First-principles data

Bi2 Cs5 Cu1(101̄0) surface (R3̄m), 5.6 Å thick film by PBEsol -> computed E_gap 0.00 eV
Al1 Au4 Y5(101) surface (P4/mmm), 10.5 Å thick film by PBEsol -> WF 3.66 eV
MoSSe (Pmmn), sheet, 4 layers by r2SCAN+D3(BJ)-ATM -> cleavage energy 0.33 J/m²
C2 Nb1 Ti5 (Pm) by PBEsol -> N(E) within ~0.4 eV of E_F 0.815 states/eV per atom, energy relative to the composition-weighted average of Nb₃C and Ti₃C in their Pmmn forms 2.585 meV per atom
Al2 As4 Ba2 Mg1(010) surface (C2/m), 8.1 Å thick film by r²SCAN -> computed E_g^dir 0.516 eV
Ta3 W5 (R32) by RPA@r2SCAN -> ΔH_f 0.07 eV per atom
Bi1 Ru1 Sc2(110) surface (P4/mmm), 6.9 Å thick film by r2SCAN+SOC -> surface energy γ 1.19 J/m²
Mn8GaGe3 (Amm2) by r²SCAN -> mean bond length at the Ga site for 9-fold coordination 2.633 Å
Ni₂SiO₄ spinel, Ti(Si) defect, substitution level 1/4 by PBEsol -> net spin magnetisation per cell 16 Bohr magnetons, largest local magnetic moment (spin contribution) 1.561 Bohr magnetons
pilsenite (Bi₄Te₃), (112̄0) slab, 9.0 Å thick film by r²SCAN -> E_vac − E_CBM 4.03 eV
ordered Sn₀.₀₆₂₅Ge₀.₉₃₇₅ (Amm2), neutral V(Ge) defect (site 7 of 11), supercell size: 32 atoms, chemical potential limit: Sn-rich by LDA (remark: doubtful) -> formation energy 1.60 eV
Bi1 Br6 Hg1 Rb1(112̄0) surface (P312), 3.7 Å thick film by HSE06 -> IP 6.91 eV